Computed values

atomic Cl adsorbed on Al/Cu-terminated θ-CuAl2(101) by detailed balance with unit sticking on RPBE//rev-vdW-DF2 (remark: the same calculation in rev-vdW-DF2 missed its lab check on binding energies) -> common logarithm of the desorption rate coefficient k_des in s⁻¹ at 200 °C -22.0, common logarithm of the desorption rate coefficient k_des in s⁻¹ at 300 °C -15.7, common logarithm of the desorption rate coefficient k_des in s⁻¹ at 400 °C -11.3
the gas-phase dissociative ionization e⁻ + Bi(NMe2)3 → Bi(NMe2)2 + NMe2⁺ (rearranged) + 2 e⁻ by B2GP-PLYP-D3(BJ)//ωB97X-D3(BJ) (remark: not checked against measurements) -> thermochemical threshold at 0 K 7.71 eV
Zn2SnO4 (P4122) with Ti on 12.5% of the Sn sites (1.5×10²¹ cm⁻³), periodic array of neutral dopants, at the undoped r2SCAN lattice, no spin-orbit coupling by HSE06 on r2SCAN geometries (remark: this method missed its lab check; other states lie between the host-like edges) -> calculated shift in bandgap energy from the undoped to the doped crystal (host-like band edges) 0.159 eV
a-MgSiO3, one Ar atom, at one cell's bottleneck, in a ring of 5 Mg, 2 Si and 7 O atoms, centred 1.27 Å from the nearest atom of the undisturbed glass, closest contact Ar to O 2.48 Å, at the transition state by r2SCAN+rVV10 (remark: a learned potential made the glass; bonds of the glass change) -> rigid-host harmonic ω_max of the guest 280 cm^-1, 2nd highest guest harmonic frequency in the frozen-host approximation 200 cm^-1
amorphous ternary oxide containing gallium and zinc in a mole ratio of 1 to 1, Ga atom (bonded to 4 O; 3.66 Å from the defect) at an O vacancy (charge +2; the missing O was bonded to 2 Ga and 1 Zn; nearest metals Ga at 2.0 Å, Ga at 2.4 Å, Zn at 2.7 Å, Ga at 3.5 Å and Ga at 3.7 Å) by LAK on r2SCAN geometries (remark: such values missed their lab check; a learned potential made the glass) -> ⁷¹Ga C_Q -20.4 MHz
CW (P-6m2), Ar_i diffusion, at rest Ar takes a site of C and pushes that atom out, in the slowest direction, nearly isotropic by RPBE + harmonic transition-state theory on rescaled r2SCAN geometries and vibrations (remark: not checked against measurements; the small cell strains the interstitial, raising its energy; the small cell strains the saddle, raising its energy; most of the impurity would be trapped at vacancies, so a measured diffusivity would be lower) -> log₁₀[D(100 °C)/(m² s⁻¹)] -44.0, log₁₀[D(400 °C)/(m² s⁻¹)] -27.4, log₁₀[D(800 °C)/(m² s⁻¹)] -19.8, apparent activation energy of the diffusion coefficient at 400 °C 2.74 eV, log10 of the diffusion pre-exponential factor D0 (m²/s) at 400 °C -6.9
N/NiSi(010) (coverage 10.6 atoms nm⁻², clean starting surface, Pnma cell with b shortest), 1.13 nm² cell by r2SCAN+rVV10 (remark: a rebuilt layer, which a real surface needn't reach; the starting surface has a lower form) -> mean net atomic charge (Bader) before modification, surface Ni that gains 1 added N neighbors -0.44 e, Q_Bader (mean, after modification) of surface Ni bonded to 1 added N -0.31 e, ⟨d(Ni–Si)⟩ of the intact back bonds before modification for surface Ni bonded to 1 of the added N atoms 2.342 Å, mean bond distance from surface Ni carrying 1 added N to its back-bonded Si neighbors, intact bonds, after modification 2.348 Å
gaseous Te(OH)(OtBu), name: (tert-butoxo)(hydroxo)tellurium by ωB97M-V//ωB97X-D3(BJ) -> Te 5p character of the vertically ionized orbital 86 %, O 2p character of the vertically ionized orbital 9 %, RMS radius of the orbital vacated by vertical ionization 1.7 Å